According to r²SCAN, In3ZnIr2Ca2 (Cm) has a wavelength at the reflectance minimum of 440 nm and a reflectivity at the dip wavelength of 46 %.

At the r²SCAN level, LaMg2In (F-43m) shows a ΔEf of -0.3 eV per atom.

At the r²SCAN level, InZrCo2 (Fm-3m) shows a theoretical VBM–CBM gap of 0.0 eV.

According to r²SCAN, RhPt3 (I4/mmm) has a TC of 370 K, a mean-field ordering temperature of 467 K, an asymptotic Curie temperature of 410 K and a magnon energy bandwidth of 802 meV.